Computed values

Task: estimate the r2SCAN meta-GGA result for carbon-site phosphorus (site 1 of 2) in Zr₄NiC₃ (space group P6₃/mmc) (substituted fraction x = 1/18).
Answer: substitution energy 0.18 eV

Q: What does HSE06+D3 give for a 2D sheet of Bi₂STeI₂ (space group Pm) (1 monolayer)?
A: The cleavage energy is 0.16 J/m².

Q: What does r2SCAN meta-GGA give for the (112̄0) SrPtAs surface (space group P6̄m2) (4.3 Å slab)?
A: The work function is 3.54 eV.

Task: estimate the rSCAN result for niobium-site iron in Nb₃S₄ (space group P6₃/m) (16.7% Fe doping).
Answer: density of states within about 0.4 eV of the Fermi level 0.355 states/eV per atom, spin polarisation near the Fermi level -2.57 %, net spin moment of the cell 2.592 μB and largest spin moment on one atom 3.046 μB

Q: What does rMS-RPBEl give for barium-site hafnium (site 1 of 2) in Ba₃CaRu₂O₉ (space group P3̄m1) (substituted fraction x = 1/6) (remark: doubtful: it includes the strain energy of another functional's geometry)?
A: The substitution energy is -0.64 eV.

Q: What does DFT (PBEsol) give for a neutral N interstitial in IrAlO4 (space group I41md) (48-atom cell, from the pure elements)?
A: The defect formation energy is 4.60 eV.

Task: estimate the r2SCAN meta-GGA result for titanium-site calcium in Heusler TiCu₂Al (substituted fraction x = 1/8).
Answer: lattice constant a 6.028 Å, mean distance from the doped site to its 8 nearest neighbours 2.729 Å and change in volume per atom 2.412 %

Q: What does HSE06+D3(BJ) give for HfTi₂Te₆ (space group P3̄1c)?
A: The computed band gap is 0.00 eV.

Q: What does optB86b-vdW give for the (001) rock-salt plutonium antimonide surface (15.3 Å slab)?
A: The density of states within about 0.2 eV of the Fermi level is 4.324 states/eV per atom, the spin polarisation near the Fermi level is 97.95 % and the largest spin moment on one atom is 5.086 μB.

Task: estimate the DFT (PBEsol) result for a neutral selenium monovacancy (next to 3 Ba, 1 Pb and 2 Sr) in Ba₂SrPbSe₄ (space group P2/m) (32-atom simulation cell).
Answer: computed widest gap near the Fermi level 1.263 eV and computed gap between filled and empty levels 0.364 eV

Q: What does rSCAN give for Au3VSe4 (space group P-43m)?
A: The computed band gap is 0.63 eV.

Task: estimate the r2SCAN meta-GGA result for sulfur-site phosphorus in AgHgSBr (space group Pmma) (substituted fraction x = 1/8) (remark: doubtful).
Answer: substitution energy 1.39 eV

Task: estimate the TM result for PtAg₃ (space group I4/mmm).
Answer: density of states within about 0.4 eV of the Fermi level 0.291 states/eV per atom

Q: What does DFT (PBEsol) give for a film with its surfaces parallel to the (001) planes of ZrIr₄Sn₆ (thickness ≈ 10 Å, indices referred to the ordered cell, Ge substituted for the outermost Sn)?
A: The work function is 4.77 eV.

Q: What does r2SCAN meta-GGA give for titanium-site lutetium in titanium(IV) oxide-II (substituted fraction x = 1/16)?
A: The lattice constant a is 4.586 Å, the lattice constant b is 5.543 Å, the lattice constant c is 4.934 Å, the mean distance from the doped site to its 6 nearest neighbours is 2.162 Å and the change in volume per atom is 2.254 %.

Task: estimate the HSE06 hybrid DFT result for Pb substituting for Ti in Ti2GaN (space group P63/mmc) (6.25% Pb).
Answer: density of states within about 0.4 eV of the Fermi level 0.322 states/eV per atom

Task: estimate the DFT (PBEsol) result for antimony-site lead in NiSnSb (space group R3̄m) (substituted fraction x = 1/8).
Answer: lattice constant a 4.426 Å, lattice constant c 21.80 Å, mean distance from the doped site to its 4 nearest neighbours 2.795 Å and change in volume per atom 0.608 %

Task: estimate the HSE06 hybrid DFT result for the (101̄0) delafossite copper(I) gallium oxide surface (5.1 Å slab).
Answer: ionization potential 5.24 eV

Task: estimate the DFT-LDA result for phosphorus-site arsenic (6-fold site) in KZn₄P₃ (space group R3̄m) (substituted fraction x = 1/12) (remark: doubtful: it includes the strain energy of another functional's geometry).
Answer: substitution energy 0.07 eV

Q: What does SevenNet-l3i5 (machine-learned potential) give for the (111) surface of vacancy-ordered double perovskite K2TiCl6 (space group Fm-3m) (16.9 Å film)?
A: The surface energy is 0.04 J/m².

Q: What does HSE06 hybrid DFT give for the (100) Co₂NiCu surface (space group I4̄m2) (5.3 Å slab) (remark: doubtful: the run may have ended in a false, metastable or unconverged electronic or spin state)?
A: The work function is 4.38 eV.

Task: estimate the r2SCAN meta-GGA result for the (0001) Fe₃As surface (space group P6₃/mmc) (4.2 Å slab).
Answer: work function 4.47 eV

Q: What does HSE06+D3 give for a 2D sheet of YSiTe₃ (space group P3̄1m) (1 monolayer)?
A: The electron affinity is 4.52 eV.

Q: What does DFT (PBEsol) give for a neutral N vacancy (site 2 of 8) in YSc4In3N8 (space group Pm) (32-atom cell) (remark: doubtful: the moment doesn't fit the electron count, so bands are partly filled on this k-mesh)?
A: The net spin moment of the cell is 0.501 μB and the largest spin moment on one atom is 0.045 μB.

Task: estimate the DFT (PBEsol) result for Zr₂Co₃Si₄ (space group Cmce) (remark: without LO-TO splitting).
Answer: top optical phonon 438 cm⁻¹

Q: What does r²SCAN+D3(BJ)-ATM give for germanium-site tellurium (6-fold site) in post-titanite CaGe₂O₅ (substituted fraction x = 1/8)?
A: The computed widest gap near the Fermi level is 2.123 eV and the computed gap between filled and empty levels is 2.123 eV.

Task: estimate the rMS-RPBEl result for Bi substituting for In (site 3 of 3) in Pt3In2 (space group P63/mmc) (1 in 16) (remark: doubtful: it includes the strain energy of another functional's geometry).
Answer: substitution energy 1.25 eV

Task: estimate the DFT (PBEsol) result for U2RuC2 (space group I4/mmm).
Answer: density of states within about 0.2 eV of the Fermi level 1.563 states/eV per atom, spin polarisation near the Fermi level 17.80 % and largest spin moment on one atom 0.166 μB

Q: What does HLE17 give for selenium-site tellurium (site 1 of 2) in a sheet of Ge₄SSe₃ (8.33% Te doping)?
A: The electron affinity is 4.13 eV.

Q: What does HSE03 give for Hf₃VC₂As₂ (space group P3m1)?
A: The density of states within about 0.4 eV of the Fermi level is 0.379 states/eV per atom.

Task: estimate the DFT (PBEsol) result for the (112̄0) Ba₂NiP surface (space group R3m) (8.2 Å slab).
Answer: density of states within about 0.2 eV of the Fermi level 0.581 states/eV per atom

Q: What does DFT (PBEsol) give for Cu substituting for Fe in FeCo5 (space group P-62m) (1 in 6) (remark: doubtful)?
A: The substitution energy is 0.13 eV.